We ran r2SCAN+rVV10 on TiBr4 on partially silylated alpha-cristobalite SiO2(101) with 2.4 OSiMe3 and 2.4 OH per nm² (adsorbed without dissociation, 0.61/nm²) (remark: not checked against measurements; distant slab atoms move, so it may depend on the cell's size; one of several forms of this termination) and found that its E_ad (negative values indicate attraction to the surface) is -0.56 eV.